Calculated properties

r2SCAN gives a two-dimensional crystal of SnSSe (P2/m, #10) (1-layer) a calculated lowest direct band-gap energy E_dir of 1.359 eV.